crystal  system  functional  shortest Ti–Ni interatomic distance [Å]  shortest Ti–Al interatomic distance [Å]  expansion normal to the boundary relative to the clean boundary [Å]
Ti occupying Al sites at a symmetric tilt boundary in CsCl-type NiAl (Σ = 5, boundary plane (310), tilt axis [001])  number of solute atoms per unit GB area = 1.29 nm⁻²  r2SCAN  2.43  2.84  0.01